Simulation summary

HSE06 ΔSCF on r2SCAN geometries gives the Cl-Na pair (ClS–NaZn) in zinc-blende ZnS [F-43m] (charge 0, atom: Na with 1 Cl at 2.55 Å and 3 S at 2.56 Å, part of the defect) (remark: such values missed their lab check, which had only other elements) a Na 1s XPS chemical shift vs. Na on the Zn site (q = -1) of 0.96 eV. DFT (r2SCAN) predicts that the Mg-Zn pair (MgGa–ZnGa) in wurtzite gallium nitride (M_tot = 1 μ_B at q = -1, M_tot = 0 μ_B at q = -2) (remark: the pair isn't bound at some charges; such barriers missed their lab check, and real ones can be far lower) has an electron capture barrier Eb (classical, CCD, initial charge state q = -1) of 0.97 eV, a Marcus barrier height for electron trapping at the defect with charge -1 of 1.76 eV and a nonradiative hole capture barrier in the Marcus approximation, charge state -2 before capture of 0.18 eV. r2SCAN+rVV10 predicts that the reaction Sn (second layer) + Ge (top layer) → Sn (top layer) + Ge (second layer) (direct exchange between the top two layers; the two bonded atoms swap places directly, with no adatom or vacancy to help) on Cl-terminated Ge(001)-(2×1) (cell cross-section 2.56 nm² parallel to the surface) (remark: not checked against measurements) has an energy of the products relative to the reactants of -0.23 eV. DFT (r2SCAN) gives a suspended (112)-oriented film, 1.37 nm in thickness, of titanium trialuminide [I4/mmm] (D0₂₂ structure, 6 atomic layers, 300 K, current along [11-1], by projection on atomic spheres) (remark: magnetic here, unlike the bulk, perhaps spuriously; functionals differ widely on its moments) a ballistic conductance projected onto layer 1 from the top (Al + Ti), normalized to the total of 20.6 %, a ballistic conductance projected onto layer 2 from the top (Al + Ti), normalized to the total of 15.9 %, a ballistic conductance projected onto layer 3 from the top (Al + Ti), normalized to the total of 13.7 %, a ballistic conductance projected onto layer 4 from the top (Al + Ti), normalized to the total of 13.6 %, a ballistic conductance projected onto layer 5 from the top (Al + Ti), normalized to the total of 15.7 % and a ballistic conductance projected onto layer 6 from the top (Al + Ti), normalized to the total of 20.6 %. LAK on r2SCAN geometries gives a Ga atom (bonded to 5 O; 3.59 Å from the defect) at an O vacancy holding one H (charge +1; as H on metal; the missing O was bonded to 3 Ga; nearest metals Ga at 1.7 Å, Ga at 2.1 Å, Ga at 3.0 Å, Ga at 3.0 Å and Zn at 3.1 Å) in amorphous ternary oxide containing gallium and zinc in a mole ratio of 2 to 1 (remark: such values missed their lab check; a learned potential made the glass) a gallium-71 quadrupolar coupling C_Q of 18.9 MHz. DFT (r2SCAN) gives an H atom (of a hydroxyl; nearest O at 0.973 and 2.26 Å; its O has Zn at 2.25 Å (which has 4 O), In at 2.25 Å (4 O), In at 2.40 Å (6 O)) at interstitial H (charge -1; as a hydroxyl; nearest metals Zn at 2.5 Å, Zn at 2.7 Å, In at 2.8 Å, In at 2.8 Å and In at 2.9 Å) in amorphous ternary oxide containing indium and zinc in a mole ratio of 5 to 1 (remark: such values missed their lab check, which had only other elements; a learned potential made the glass; it may ionize in a larger cell; metals trap two of the electrons, and in HSE06 such forms are almost never as stable as charge +1) a ²H quadrupolar coupling constant (C_Q) of 0.283 MHz and an EFG tensor asymmetry of 0.03. BEEF-vdW on rev-vdW-DF2 geometries predicts that an ordered monolayer of C6H6O (R-OH → RO* + ½ H2, R = phenyl) on bare Au(111) substrate (2-molecule cell, 4.58 molecules/nm²) (remark: not checked against measurements; without the herringbone reconstruction) has a reaction energy per molecule relative to the uncoated surface and gas-phase molecules (negative = favorable) of 0.78 eV and a work function of the unfunctionalized surface of 5.38 eV. rev-vdW-DF2 gives the reaction SiH3Cl* → SiH3* + Cl* on Si-terminated IrSi(011) (axes b < a < c) precovered with 5.1 F per nm² (1.57 nm² cell) (remark: not checked against measurements; it may split as it lands) a ΔrE for separately adsorbed species of -0.81 eV. r2SCAN+rVV10 predicts that the reaction TiCl3* → TiCl2* + Cl* (further dissociation; following TiCl4 → TiCl3* + Cl*; the grafted Ti is bonded to two O of the surface) on bare monoclinic HfO2(-111) (1.31 nm² cell) (remark: not checked against measurements) has an activation energy barrier (Ea) of 0.08 eV and an activation energy of the reverse reaction of 0.18 eV. r2SCAN on r2SCAN+rVV10 geometries predicts that a C atom (in C7H12HfNO; bonded to 3 H and N; one of 2 alike) of the adsorbed product of the step O-Hf(C5H5)(NMe2)2* + H2O → O-Hf(C5H5)(NMe2)(OH)* + HNMe2 (earlier: HfCp(NMe2)3 binds at O-H and loses NMe2 as HNMe2) on hydroxylated hexagonal La2O3(0001), with 10.0 OH per nm² (coverage 0.83 per nm²) (remark: one of several forms of this termination; the surface is metastable, as it has a lower form; the product may have lower forms) has a Q_Bader of C (ground state) of 0.37 e. RPBE//r2SCAN+rVV10 predicts that the ligand transfer F* + AlH(CH3)2 → H* + AlF(CH3)2, which hands H to a top Al atom (originally bonded to 5 F) on AlF3 in amorphous form (simulation cell with a 1.39 nm² cross-section parallel to the surface) (remark: not checked against measurements; one site of one small amorphous model) has an E(most strongly bound state found) − E(separated reactants) of -1.52 eV and a ΔE (most strongly bound state found → separated products) of 1.28 eV. r2SCAN ΔSCF predicts that a W atom (bonded to 1 N at 2.08 Å, 1 O at 2.37 Å and 6 W at 2.65 to 3.23 Å; bonded to the added N; in the electrode's outer plane) at N on O's site (1.3 Å outside the electrode's outer plane) in a stack of amorphous HfO2 sandwiched between W(110) electrodes with 6.2 additional O atoms/nm² (remark: atoms' shifts narrowly missed their lab check; one small model of the interface; the stack has a lower, rebuilt form) has a W 4f7/2 XPS peak position in binding energy (EF = 0, calibrated to one measured peak) of 31.35 eV and a ΔEB(W 4f) relative to the electrode-interior average without the defect of 0.27 eV.